{"formula": "reaction Mo(N(CH3)2)4* → Mo(N(CH3)2)3* + N(CH3)2* on Mo(321)", "xc": "optB88-vdW//rev-vdW-DF2", "remark": "the same calculation in rev-vdW-DF2 missed its lab check; no saddle, as the path falls straight to the products", "E_max(proposed path) − E(adsorbed reactant) [eV]": 0.10, "highest energy on the proposed pathway, relative to the vapour-phase reactant [eV]": -4.16}
{"formula": "the reaction Ru(cyclo[C(CHCH3)CHCHCHCHCH])(CH2CHCHCH2)* → Ru(CH2CHCHCH2)* + cyclo[C(CHCH3)CHCHCHCHCH]* on Ru(10-11)", "xc": "rev-vdW-DF2", "remark": "this method missed its lab check; a bond is so stretched that an adsorbate may be little more than its pieces; no saddle, and the path may rise further", "E_max(proposed path) − E(adsorbed reactant) [eV]": 0.14}